{"formula": "Ba2Ga3Te6O16F5", "sg": "P4/mbm", "xc": "r2SCAN shifted to the HSE06 gap", "refractive index at long wavelengths": 1.91, "electronic permittivity": 3.66, "refractive index at 589 nm": 1.96, "birefringence at long wavelengths": 0.038, "birefringence at 589 nm": 0.040, "Abbe number": 31}
{"formula": "K₃Na₂InBr₆", "sg": "C2/m", "xc": "r2SCAN+rVV10 shifted to the HSE06 gap", "refractive index at long wavelengths": 1.78, "electronic permittivity": 3.15, "refractive index at 589 nm": 1.83, "birefringence at long wavelengths": 0.017, "birefringence at 589 nm": 0.015, "Abbe number": 20}
{"formula": "CsBa₂Al₂F₁₁", "sg": "I4/mmm", "xc": "r2SCAN shifted to the HSE06 gap", "refractive index at long wavelengths": 1.45, "electronic permittivity": 2.10, "refractive index at 589 nm": 1.46, "birefringence at long wavelengths": 0.005, "birefringence at 589 nm": 0.005, "Abbe number": 110}
{"formula": "Rb₃Ho₂SbTe₆", "sg": "C2/m", "xc": "r2SCAN+rVV10 shifted to the HSE06 gap", "refractive index at long wavelengths": 2.75, "electronic permittivity": 7.59, "refractive index at 589 nm": 3.26, "birefringence at long wavelengths": 0.265, "birefringence at 589 nm": 0.551, "onset of direct absorption at 1 per μm [eV]": 2.60}
{"formula": "Li₄AlAsO₆", "sg": "C2", "xc": "r2SCAN shifted to the HSE06 gap", "refractive index at long wavelengths": 1.74, "electronic permittivity": 3.04, "refractive index at 589 nm": 1.76, "birefringence at long wavelengths": 0.027, "birefringence at 589 nm": 0.028, "Abbe number": 66}
{"formula": "Na₂Sc₃Cl₈", "sg": "Cm", "xc": "r2SCAN shifted to the HSE06 gap", "refractive index at long wavelengths": 2.05, "electronic permittivity": 4.20, "refractive index at 589 nm": 2.55, "birefringence at long wavelengths": 0.410, "birefringence at 589 nm": 1.171, "onset of direct absorption at 1 per μm [eV]": 1.58}
{"formula": "K₂BaCeSe₄", "sg": "P2/m", "xc": "r2SCAN+rVV10 shifted to the HSE06 gap", "refractive index at long wavelengths": 2.28, "electronic permittivity": 5.22, "refractive index at 589 nm": 2.75, "birefringence at long wavelengths": 0.230, "birefringence at 589 nm": 0.560, "onset of direct absorption at 1 per μm [eV]": 2.00}
{"formula": "BaYScO4", "sg": "Pnma", "xc": "r2SCAN shifted to the HSE06 gap", "refractive index at long wavelengths": 1.97, "electronic permittivity": 3.88, "refractive index at 589 nm": 2.01, "birefringence at long wavelengths": 0.009, "birefringence at 589 nm": 0.010, "Abbe number": 40}
{"formula": "Sm3RuO7", "sg": "Amm2", "xc": "r2SCAN shifted to the HSE06 gap", "refractive index at long wavelengths": 2.27, "electronic permittivity": 5.17, "refractive index at 589 nm": 2.42, "birefringence at long wavelengths": 0.027, "birefringence at 589 nm": 0.031, "onset of direct absorption at 1 per μm [eV]": 2.66}
{"formula": "CuGaF₆", "sg": "R3̄", "xc": "r2SCAN shifted to the HSE06 gap", "refractive index at long wavelengths": 1.69, "electronic permittivity": 2.85, "refractive index at 589 nm": 1.74, "birefringence at long wavelengths": 0.022, "birefringence at 589 nm": 0.028, "Abbe number": 16}
{"formula": "NaPdSnO₄", "sg": "Imma", "xc": "r2SCAN shifted to the HSE06 gap", "refractive index at long wavelengths": 2.20, "electronic permittivity": 4.86, "refractive index at 589 nm": 2.48, "birefringence at long wavelengths": 0.126, "birefringence at 589 nm": 0.273, "onset of direct absorption at 1 per μm [eV]": 2.29}
{"formula": "RbK₂TiBr₆", "sg": "P1", "xc": "r2SCAN+U+rVV10 shifted to the HSE06 gap", "refractive index at long wavelengths": 1.72, "electronic permittivity": 2.95, "refractive index at 589 nm": 1.76, "birefringence at long wavelengths": 0.020, "birefringence at 589 nm": 0.025, "Abbe number": 21}
{"formula": "RbBiF₄", "sg": "Pmmn", "xc": "r2SCAN shifted to the HSE06 gap+SOC", "refractive index at long wavelengths": 1.64, "electronic permittivity": 2.68, "refractive index at 589 nm": 1.66, "birefringence at long wavelengths": 0.022, "birefringence at 589 nm": 0.027, "Abbe number": 37}
{"formula": "Ca₃Fe₄Mo₆O₂₄", "sg": "P1̄", "xc": "r2SCAN+U shifted to the HSE06 gap", "refractive index at long wavelengths": 2.09, "electronic permittivity": 4.38, "refractive index at 589 nm": 2.20, "birefringence at long wavelengths": 0.087, "birefringence at 589 nm": 0.314, "onset of direct absorption at 1 per μm [eV]": 1.88}
{"formula": "Sr₃Pb(CO₃)₄", "sg": "R32", "xc": "r2SCAN shifted to the HSE06 gap+SOC", "refractive index at long wavelengths": 1.68, "electronic permittivity": 2.83, "refractive index at 589 nm": 1.71, "birefringence at long wavelengths": 0.155, "birefringence at 589 nm": 0.166, "Abbe number": 37}
{"formula": "Rb₃Ac₂NpS₆", "sg": "C2/m", "xc": "r2SCAN+rVV10 shifted to the HSE06 gap", "refractive index at long wavelengths": 2.11, "electronic permittivity": 4.46, "refractive index at 589 nm": 2.25, "birefringence at long wavelengths": 0.147, "birefringence at 589 nm": 0.248, "onset of direct absorption at 1 per μm [eV]": 2.39}
{"formula": "AgCrZrS₄", "sg": "P2/m", "xc": "r2SCAN shifted to the HSE06 gap", "refractive index at long wavelengths": 3.04, "electronic permittivity": 9.22, "refractive index at 589 nm": 3.68, "birefringence at long wavelengths": 0.271, "birefringence at 589 nm": 0.301, "onset of direct absorption at 1 per μm [eV]": 1.41}
{"formula": "Li₄SmTb₃Se₈", "sg": "R3̄m", "xc": "r2SCAN shifted to the HSE06 gap", "refractive index at long wavelengths": 2.49, "electronic permittivity": 6.19, "refractive index at 589 nm": 2.68, "birefringence at long wavelengths": 0.111, "birefringence at 589 nm": 0.153, "onset of direct absorption at 1 per μm [eV]": 3.33}
{"formula": "Fr₄K₂BiSb", "sg": "P6̄m2", "xc": "r2SCAN+rVV10 shifted to the HSE06 gap", "refractive index at long wavelengths": 2.84, "electronic permittivity": 8.07, "refractive index at 589 nm": 1.53, "birefringence at long wavelengths": 0.169, "birefringence at 589 nm": 0.853, "onset of direct absorption at 1 per μm [eV]": 0.66}
{"formula": "CsInSb", "sg": "C2/m", "xc": "r2SCAN+rVV10 shifted to the HSE06 gap", "refractive index at long wavelengths": 3.36, "electronic permittivity": 11.3, "refractive index at 589 nm": 3.73, "birefringence at long wavelengths": 0.647, "birefringence at 589 nm": 0.857, "onset of direct absorption at 1 per μm [eV]": 0.84}
{"formula": "Tl₂Cr₂SnS₆", "sg": "P3̄1m", "xc": "r2SCAN shifted to the HSE06 gap", "refractive index at long wavelengths": 2.84, "electronic permittivity": 8.08, "refractive index at 589 nm": 3.28, "birefringence at long wavelengths": 0.016, "birefringence at 589 nm": 0.183, "onset of direct absorption at 1 per μm [eV]": 2.00}
{"formula": "layered LiCoO₂", "xc": "r2SCAN+U shifted to the HSE06 gap", "refractive index at long wavelengths": 2.21, "electronic permittivity": 4.89, "refractive index at 589 nm": 2.29, "birefringence at long wavelengths": 0.201, "birefringence at 589 nm": 0.226, "Abbe number": 20}
{"formula": "Sr3H5Br", "sg": "Cmcm", "xc": "r2SCAN shifted to the HSE06 gap", "refractive index at long wavelengths": 1.91, "electronic permittivity": 3.65, "refractive index at 589 nm": 1.97, "birefringence at long wavelengths": 0.012, "birefringence at 589 nm": 0.018, "Abbe number": 20}
{"formula": "C10H10ClN3O2S", "sg": "Cc", "xc": "r2SCAN+rVV10 shifted to the HSE06 gap", "refractive index at long wavelengths": 1.76, "electronic permittivity": 3.10, "refractive index at 589 nm": 1.80, "birefringence at long wavelengths": 0.301, "birefringence at 589 nm": 0.345, "Abbe number": 25}
{"formula": "CuC₁₀O₂N₂H₈S₂", "sg": "P1̄", "xc": "r2SCAN+rVV10 shifted to the HSE06 gap", "refractive index at long wavelengths": 1.94, "electronic permittivity": 3.75, "refractive index at 589 nm": 2.01, "birefringence at long wavelengths": 0.587, "birefringence at 589 nm": 0.666, "Abbe number": 17}
{"formula": "SrTa₂V₂O₁₁", "sg": "Cm", "xc": "r2SCAN shifted to the HSE06 gap", "refractive index at long wavelengths": 2.02, "electronic permittivity": 4.10, "refractive index at 589 nm": 2.09, "birefringence at long wavelengths": 0.008, "birefringence at 589 nm": 0.005, "Abbe number": 23}
{"formula": "Bi₂MnS₄", "sg": "Fd3̄m", "xc": "r2SCAN+rVV10 shifted to the HSE06 gap", "refractive index at long wavelengths": 3.05, "electronic permittivity": 9.30, "refractive index at 589 nm": 3.46, "onset of direct absorption at 1 per μm [eV]": 2.65, "calculated onset above band gap [eV]": 0.43, "onset of direct absorption at 10 per μm [eV]": 2.83}
{"formula": "UI2Br2", "sg": "C2/c", "xc": "r2SCAN+rVV10 shifted to the HSE06 gap", "refractive index at long wavelengths": 2.08, "electronic permittivity": 4.33, "refractive index at 589 nm": 2.37, "birefringence at long wavelengths": 0.199, "birefringence at 589 nm": 0.325, "onset of direct absorption at 1 per μm [eV]": 2.02}
{"formula": "Ba₃GeO₅", "sg": "P4/ncc", "measured": "Ba3GeO5 (tetragonal): refractive index = 1.91 (at 589 nm, greatest principal value)", "xc": "r2SCAN shifted to the HSE06 gap", "refractive index at long wavelengths": 1.88, "electronic permittivity": 3.52, "refractive index at 589 nm": 1.91, "birefringence at long wavelengths": 0.011, "birefringence at 589 nm": 0.011, "Abbe number": 42}
{"formula": "Li₅SbO₅", "sg": "C2/m", "xc": "r2SCAN shifted to the HSE06 gap", "refractive index at long wavelengths": 1.71, "electronic permittivity": 2.93, "refractive index at 589 nm": 1.73, "birefringence at long wavelengths": 0.008, "birefringence at 589 nm": 0.008, "Abbe number": 47}
{"formula": "LuOI", "sg": "P4/nmm", "xc": "r2SCAN shifted to the HSE06 gap+SOC", "refractive index at long wavelengths": 2.17, "electronic permittivity": 4.71, "refractive index at 589 nm": 2.24, "birefringence at long wavelengths": 0.136, "birefringence at 589 nm": 0.156, "Abbe number": 26}
{"formula": "CsCdMnCl5", "sg": "C2/c", "xc": "r2SCAN+U+rVV10 shifted to the HSE06 gap", "refractive index at long wavelengths": 1.72, "electronic permittivity": 2.95, "refractive index at 589 nm": 1.75, "birefringence at long wavelengths": 0.030, "birefringence at 589 nm": 0.033, "Abbe number": 36}